{"compound": "oxygen vacancy (V_O) in amorphous indium gallium zinc oxide with In:Ga:Zn = 2:1:1", "system": "Δμ = 0 relative to ½O₂, E_F = CBM, sample 2 with 171 atoms", "method": "r2SCAN", "remark": "a learned potential made the glass; not checked against measurements; corrected for the glass's own relaxation", "E_f + E_m (lowest formation energy, long-range migration barrier), q = +2 [eV]": 2.80}
{"compound": "HF adsorbed on bare W(110)", "system": "coverage 0.88 per nm², reacted: split into F (on W) and H (on W), 1 F-H bond opened", "method": "rev-vdW-DF2", "remark": "the same calculation in r2SCAN+rVV10 missed its lab check; other products may be lower", "reactive adsorption energy from the gas (negative if exothermic) [eV]": -1.86}